Simulation summary

Q: What does HSE06 with spin–orbit coupling give for hole transport in BrO₃Rb (space group R3m, no. 160)?
A: The Seebeck coefficient at room temperature and a carrier concentration of 1e+18 cm⁻³ is 587 μV K⁻¹, the Seebeck coefficient at room temperature and a carrier concentration of 1e+19 cm⁻³ is 390 μV K⁻¹, the Seebeck coefficient at room temperature and a carrier concentration of 1e+20 cm⁻³ is 201 μV K⁻¹ and the Seebeck coefficient at room temperature and a carrier concentration of 1e+21 cm⁻³ is 67 μV K⁻¹.

Q: What does r2SCAN meta-GGA give for Y3Ni2AuIn3 (space group P-62m)?
A: The EFG Vzz (Au) is 13.3 ×10²¹ V/m², the quadrupole asymmetry parameter for gold is 0.00, the magnitude of the Au quadrupole coupling constant is 176 MHz and the highest NQR transition frequency for Au is 88.1 MHz.

Task: estimate the r2SCAN meta-GGA result for TiW₄ (space group C2/m, no. 12).
Answer: second-order elastic constant C15 3.6 GPa

Task: estimate the r²SCAN+rVV10 shifted to the HSE06 gap result for As₂Cs₄Pt (space group R-3m, no. 166).
Answer: absorption coefficient at 589 nm from direct transitions 25 per μm